Simulation summary

When half-Heusler LiAlSn is calculated with DFT (LDA), the shear modulus (VRH average) is 35.27 GPa, the Young's modulus (Voigt–Reuss–Hill average) is 85.98 GPa, the elastic modulus C11 is 86.46 GPa, the elastic modulus C12 is 33.21 GPa, the elastic modulus C44 is 42.58 GPa and the VRH Poisson's ratio is 0.219.

We ran PET-OMat-S+D3(BJ) (machine-learned potential) on ZnIn₂SiO₆ (space group R3̄) and found that its shear modulus (VRH average) is 74.34 GPa, its Young's modulus (Voigt–Reuss–Hill average) is 193.2 GPa, its elastic modulus C11 is 308.4 GPa, its elastic modulus C12 is 143.3 GPa, its elastic modulus C13 is 74.29 GPa and its elastic modulus C33 is 262.8 GPa.

We ran MACE-MPA-0 (machine-learned potential) on AgGaGeO₄ (space group I4̄) and found that its shear modulus (VRH average) is 21.23 GPa, its Young's modulus (Voigt–Reuss–Hill average) is 56.52 GPa, its elastic modulus C11 is 89.28 GPa, its elastic modulus C12 is 38.30 GPa, its elastic modulus C13 is 45.90 GPa and its elastic modulus C33 is 66.61 GPa.

We ran PET-MAD-S 1.6 (machine-learned potential) on Hf2Ti4CN5 (space group P3m1) and found that its shear modulus (VRH average) is 157.4 GPa, its Young's modulus (Voigt–Reuss–Hill average) is 388.3 GPa, its elastic modulus C11 is 441.0 GPa, its elastic modulus C12 is 133.7 GPa, its elastic modulus C13 is 156.3 GPa and its elastic modulus C33 is 410.1 GPa.

When RaSrMgMoO₆ (space group F4̄3m) is calculated with PET-MAD-S 1.6 (machine-learned potential), the shear modulus (VRH average) is 79.39 GPa, the Young's modulus (Voigt–Reuss–Hill average) is 196.5 GPa, the elastic modulus C11 is 213.0 GPa, the elastic modulus C12 is 80.50 GPa, the elastic modulus C44 is 89.59 GPa and the VRH Poisson's ratio is 0.237.

When CsSrCO₃F (space group P6̄m2) is calculated with DFT-PBEsol, the shear modulus (VRH average) is 21.41 GPa, the Young's modulus (Voigt–Reuss–Hill average) is 55.89 GPa, the elastic modulus C11 is 82.18 GPa, the elastic modulus C12 is 31.73 GPa and the elastic modulus C13 is 28.54 GPa.

We ran DFT-PBEsol on Ga5AsSb4 (space group I-4m2) and found that its shear modulus (VRH average) is 31.81 GPa, its Young's modulus (Voigt–Reuss–Hill average) is 79.78 GPa, its elastic modulus C11 is 100.9 GPa, its elastic modulus C12 is 22.65 GPa, its elastic modulus C13 is 39.00 GPa and its elastic modulus C33 is 83.46 GPa.

We ran PET-OMat-S (machine-learned potential) on TaVSi₂Sb₂ (space group P4mm) and found that its shear modulus (VRH average) is 99.47 GPa, its Young's modulus (Voigt–Reuss–Hill average) is 240.1 GPa, its elastic modulus C11 is 244.2 GPa, its elastic modulus C12 is 104.5 GPa, its elastic modulus C13 is 68.15 GPa and its elastic modulus C33 is 260.2 GPa.

We ran SG4 on In₃BP₄ (space group Amm2) and found that its shear modulus (VRH average) is 29.45 GPa, its Young's modulus (Voigt–Reuss–Hill average) is 78.24 GPa, its VRH Poisson's ratio is 0.328, its empirical Vickers hardness estimate is 4.447 GPa, its polycrystalline longitudinal sound velocity is 4.972 km/s and its polycrystalline transverse sound velocity is 2.513 km/s.

When Ti₂S (space group P3̄m1) is calculated with PET-OMAD-S (machine-learned potential), the shear modulus (VRH average) is 66.08 GPa, the Young's modulus (Voigt–Reuss–Hill average) is 168.1 GPa, the elastic modulus C11 is 214.2 GPa, the elastic modulus C12 is 47.68 GPa, the elastic modulus C13 is 93.12 GPa and the elastic modulus C33 is 215.8 GPa.

We ran DFT-PBEsol on BaMgAsCl (space group P4/nmm) and found that its shear modulus (VRH average) is 21.40 GPa, its Young's modulus (Voigt–Reuss–Hill average) is 53.96 GPa, its elastic modulus C11 is 73.84 GPa, its elastic modulus C12 is 21.40 GPa and its elastic modulus C13 is 24.82 GPa.

We ran MACE-MPA-0 (machine-learned potential) on MgWCl₆ (space group R3̄) and found that its shear modulus (VRH average) is 17.71 GPa, its Young's modulus (Voigt–Reuss–Hill average) is 40.94 GPa, its elastic modulus C11 is 36.52 GPa, its elastic modulus C12 is 2.73 GPa, its elastic modulus C13 is 13.37 GPa and its elastic modulus C33 is 55.91 GPa.

When TiRuRhAl (space group P4mm) is calculated with DFT (r2SCAN), the shear modulus (VRH average) is 111.9 GPa, the Young's modulus (Voigt–Reuss–Hill average) is 287.2 GPa, the elastic modulus C11 is 358.4 GPa, the elastic modulus C12 is 176.2 GPa, the elastic modulus C13 is 127.6 GPa and the elastic modulus C33 is 412.5 GPa.

When AlGaB₂Sb₃As (space group Pm) is calculated with SevenNet-l3i5 (machine-learned potential), the shear modulus (VRH average) is 25.94 GPa, the Young's modulus (Voigt–Reuss–Hill average) is 67.96 GPa, the highest phonon frequency at q = 0 for the cell used in the calculation is 522.8 cm^-1, the mixing enthalpy with respect to Pm AlB₃Sb₃As and Pm AlGa₃Sb₃As is 66.16 meV per atom, the VRH Poisson's ratio is 0.310 and the empirical Vickers hardness estimate is 3.916 GPa.

When In₂GaAl₃Se₃S₃ (space group P31m) is calculated with rVV10, the shear modulus (VRH average) is 15.96 GPa, the Young's modulus (Voigt–Reuss–Hill average) is 40.91 GPa, the highest phonon frequency at q = 0 for the cell used in the calculation is 379.1 cm^-1, the mixing enthalpy with respect to P3m1 GaAlSeS and P3m1 InAlSeS is 2.696 meV per atom and the VRH Poisson's ratio is 0.281.

We ran PET-OMAD-S (machine-learned potential) on NaSr₂AgCl₆ (space group R3) and found that its shear modulus (VRH average) is 6.45 GPa, its Young's modulus (Voigt–Reuss–Hill average) is 17.95 GPa, its elastic modulus C11 is 37.50 GPa, its elastic modulus C12 is 26.83 GPa, its elastic modulus C13 is 22.89 GPa and its elastic modulus C33 is 30.02 GPa.